First-principles data

the iridium (211) surface with adsorbed CH2CHCHCH2 (1.09 nm² cell) was studied in rev-vdW-DF2, where its average binding energy per adsorbate at 0.9 per nm², with negative meaning bound equals -3.38 eV, its average binding energy per adsorbate at 1.8 per nm², with negative meaning bound equals -3.33 eV, its average binding energy per adsorbate at 2.7 per nm², with negative meaning bound equals -2.91 eV and its average binding energy per adsorbate at 3.7 per nm², with negative meaning bound equals -2.44 eV. Within r²SCAN, Co_Si–V_Si defect complex in CoSi (P213, no. 198) (remark: this method missed its lab check on diffusion in compounds; uses lower magnetic states in which it wasn't relaxed) is found to have an E_f,eff (300 °C, stoichiometric composition) of 2.27 eV. Within LAK on r²SCAN geometries, an O atom (bonded to 2 In, 1 Ga and 1 Zn at 1.83 to 2.32 Å) in amorphous In-Ga-Zn-O (In:Ga:Zn = 1:3:2) (defect-free, quenched sample 3) (remark: such values missed their lab check; a learned potential made the glass; the sign means little, as η is near 1) is found to have a ¹⁷O C_Q of -3.57 MHz. the gas-phase dissociative ionization e⁻ + FeCpCl(CO)2 → FeCp(CO)2 + Cl⁺ + 2 e⁻ was studied in r²SCAN-D4//ωB97X-D3(BJ) (remark: not checked against measurements), where its minimum energy thermochemically required for the reaction at 0 K equals 16.01 eV. Within r²SCAN+rVV10, the reaction O-HfBr3* + H2S → O-HfBr2(SH)* + HBr (co-reactant's ligand exchange; following O-H* + HfBr4 → O-HfBr3* + HBr; the grafted Hf is bonded to one O and one OH of the surface) on low-cristobalite SiO2(101) with 4.9 single silanol groups per square nanometre (1.63 nm² cell) (remark: not checked against measurements) is found to have an E_ads before reaction (negative = bound) of -0.52 eV, a reaction energy from separated reactants to separated products of 0.68 eV, an E_rxn at the most stable site found (separated products vs. separated reactants) of 0.60 eV, an energy of the adsorbed products relative to the separated reactants, before desorption of 0.32 eV and a desorption energy of the volatile product of 0.36 eV. Within r²SCAN+rVV10, a polar o-phase (Pca21) HfO2 (001) film with 6 layers of metal ions and vacuum on both sides (polar axis c, 1×2 cell, with 2 × (OH⁻ added on the positive face and H⁺ added on the negative face), doped with 1 N for O and 1 F for O per 52 Å² cell, dopants in the outermost cation layer at the polarization's positive face) (remark: this method missed its lab check; includes a lasting rearrangement of the host) is found to have a segregation energy relative to the middle of the film (negative if favorable) of -1.142 eV per N. the aqueous cleavage of the Ga-O bond of Ga(OH)2(H2O)-OZn(OH)(H2O)2 (a cluster model of an oxide of In, Ga, Zn or Sn, such as IGZO or ITO) by OH⁻ (3 further explicit waters, etchant at 1 mol/L, hydrolysis) was studied in PBE0-D3(BJ)/SMD//B3LYP-D4 (remark: this method missed its lab check; the metal has fewer neighbors than in many solids, so may react far more easily than its film; the metal may hold too few waters; ωB97M-V's barriers on metals are below measured ones; forms with a further bridge, which can be much lower, were left out), where its ΔG‡(25 °C, largest rise from reactants or any earlier minimum) equals 41.6 kJ mol⁻¹ and its log10 of the Eyring rate constant per bond (s⁻¹) at 25 °C and 1 M etchant equals 5.5. [Fe(H3SiO4)(H2O)5]²⁺ + H3SiO4⁻ = [Fe(H3SiO4)2(H2O)4]⁺ + H2O (aqueous) (ligand, in any protonation state: silicate) was studied in PBE0-D3(BJ)/SMD//B3LYP-D4 with 12 explicit outer waters (remark: the same calculation in ωB97M-V/SMD missed its lab check; the method's mean absolute error on like measurements is 2.2 log units), where its log K for binding at 25 °C equals 4.6.